Computed values

Task: estimate the r²SCAN+rVV10 result for the reaction La-O + H2O → La-OH + H-O of one molecule with one La-O bond in vitreous LaAlO<sub>3</sub> (single typical site, bond length 2.5 Å, first shell of target La: 8 O, of leaving O: 1 Al and 3 La, angles to the bond at O: 92°, 98°, 104°) (remark: barely checked against measurements; a learned potential made the glass; other bonds change too; probably about 0.2 eV too low, to judge by coupled cluster on molecules; the search is unsure in glasses with a metal; includes the molecule's move from another atom, where it may react more easily; the attacked bond doesn't fully break; a higher saddle may lie on the way).
Answer: energy barrier relative to the most stable pre-reaction complex at the bond 0.93 eV

Task: estimate the optB88-vdW//r²SCAN+rVV10 result for the reaction C5H13O2Si* + H2O → C5H14O3Si + H* at a full inhibitor layer of trimethoxy(propyl)silane (bound by Si(nPr)(OMe)3 + H* → SiC5H13O2* + CH4O; 2.0 per nm²) on amorphous TiO2 with 4.1 OH per nm² (1.46 nm² cell) (remark: r2SCAN+rVV10 missed its lab check on layers' densities and losses; one patch of a glass that a learned potential made; the reference surface relaxed to a lower form).
Answer: transition-state energy relative to the adsorbed state 1.54 eV, transition-state energy relative to the separated reactants 0.70 eV, energy change of reaction from isolated reactants to adsorbed products 0.06 eV, ΔE, separated reactants → separated products 1.48 eV and reaction energy for desorption of the gaseous product 1.42 eV

Task: estimate the rev-vdW-DF2//r²SCAN+rVV10 result for the reaction MoCp2H2 → MoH(C5H5)2* + H* (MoCp2H2 = bis(cyclopentadienyl)dihydridomolybdenum) on clean Mo(110) surface (A = 1.12 nm² per cell) (remark: r2SCAN+rVV10 missed its lab check on barriers; a lower path may exist; the adsorbed molecule has a nearly broken bond; the saddle may be that of another motion).
Answer: transition-state energy relative to the adsorbed state 0.31 eV

Task: estimate the r²SCAN+rVV10 result for the reaction O-HfCl3* + H2O → O-HfCl2(OH)* + HCl (co-reactant's ligand exchange; following O-H* + HfCl4 → O-HfCl3* + HCl; the grafted Hf is bonded to one O and two OH of the surface) on hydroxylated hexagonal La2O3(0001), with 10.0 OH per nm² (1.20 nm² cell) (remark: this method missed its lab check on barriers; a higher saddle may lie on the way; a lower path may exist; the barrier may be largely the molecule's release from another site).
Answer: forward reaction barrier from the adsorbed state 1.67 eV, transition-state energy relative to the separated reactants 0.70 eV and barrier for the back reaction out of an intermediate 1.35 eV

Q: What does RPBE//r²SCAN+rVV10 give for the reaction O-MoCl4* + SiH4 → O-MoHCl3* + SiH3Cl (ligand swap with a co-reactant; following O-H* + MoCl5 → O-MoCl4* + HCl; the grafted Mo is bonded to one O of the surface) on α-cristobalite SiO2(101) with 4.9 single silanols per nm² (1.63 nm² cell) (remark: not checked against measurements)?
A: The forward reaction barrier from the adsorbed state is 0.75 eV, the transition-state energy relative to the separated reactants is 1.01 eV, the activation energy of the reverse reaction starting from the adsorbed products is 0.70 eV and the overall reaction barrier, maximum energy rise from any state to a subsequent state, including product desorption is 1.01 eV.

Q: What does r²SCAN+rVV10 give for the reaction N-H* + SiMe3(NMe2) → N-SiMe3* + HNMe2 (first ligand exchange) on mixed NH<sub>2</sub>- and H-terminated Si(100)-(2×1), one of each on every dimer, NH<sub>2</sub> all on one side of the dimer row (A = 1.18 nm² per surface cell) (remark: this method missed its lab check on barriers)?
A: The forward reaction barrier from the adsorbed state is 1.22 eV, the transition-state energy relative to the separated reactants is 0.71 eV, the activation energy of the reverse reaction starting from the adsorbed products is 1.46 eV and the overall reaction barrier, maximum energy rise from any state to a subsequent state, including product desorption is 1.22 eV.

Q: What does HSE06-D3(BJ)//r²SCAN+rVV10 with a CCSD(T) cluster correction give for the reaction BH3(g) + Cl* → BH2* + HCl(g) (exchange with a surface group; the two bonds swap partners) at a surface Ge atom next to Si on (2×1) phase of Cl-capped Si(001) (in-plane supercell area of 2.36 nm²) (remark: not checked against measurements)?
A: The barrier height ΔE‡ referenced to the adsorbed reactant state is 2.03 eV, the transition-state energy relative to the separated reactants is 1.81 eV, the E<sub>a</sub>,rev (from adsorbed products) is 1.77 eV and the effective barrier with desorption included (largest climb from any state to a later one along the reaction path) is 2.03 eV.

Task: estimate the HSE06-D3(BJ)//r²SCAN+rVV10 result for the etch step *Al + *OH + HBr(g) → *Al-Br + H2O(g) (HBr turning OH into H2O; once the site has reacted with 1 HBr) on bare (0001) surface of α-Al<sub>2</sub>O<sub>3</sub> (simulation cell of 1.37 nm²) (remark: not checked against measurements; the barrier may be largely the molecule's release from another site).
Answer: ΔE‡ relative to the adsorbed reactants 0.72 eV, transition-state energy relative to the separated reactants -0.30 eV, reverse barrier height measured from the adsorbed product state 0.67 eV and effective barrier (largest energy rise from an earlier to a later state along the pathway, including desorption) 1.56 eV